Ti2Se3 [C2/m] | r²SCAN | volume per atom: 20.6 Å3/atom